formula & system & theory & remark & result \\
\hline
clean InP(110) & As atom (bonded to 3 H, and to In of the surface) of intact adsorbed AsH3, θ = 0.68 nm⁻² & PBEsol ΔSCF on r2SCAN+rVV10 geometries & not checked against measurements & core-level As 3d5/2 binding-energy shift (relative to As bonded to 3 H in gaseous AsH3) -0.89 eV \\
adsorbate-free Cu(111) & As atom (bonded to 3 C, and to Cu of the surface) of intact adsorbed AsMe3, θ = 1.14 nm⁻² & PBEsol ΔSCF on r2SCAN+rVV10 geometries & not checked against measurements & core-level As 3d5/2 binding-energy shift (relative to As bonded to 3 C in gaseous AsMe3, after adding the adsorbate-free surface's work function) -0.41 eV \\
clean In0.5Ga0.5As(110) & surface As atom (bonded to 2 Ga and In, and to Cl of the adsorbate; 0.6 Å below the adsorbate-free surface's top heavy atom) beside reacted Cl2 (split into Cl (on In) and Cl (on As)), θ = 0.69 nm⁻² & HSE06 ΔSCF on r2SCAN+rVV10 geometries & its lab check passed, but had no case like this; the alloy is an ordered stand-in; other products may be lower & core-level As 3d5/2 binding-energy shift (relative to the substrate's own line) 1.27 eV \\
clean InAs(110) & surface As atom (bonded to H and 3 In; 0.4 Å below the adsorbate-free surface's top heavy atom) beside the adsorbed product of the step H2O → OH* + H* (H2O dissociates at a bond to H), θ = 0.64 nm⁻² & PBEsol ΔSCF on r2SCAN+rVV10 geometries & its lab check passed, but had no case like this; the product may have lower forms & core-level As 3d5/2 binding-energy shift (relative to the substrate's own line) 0.52 eV \\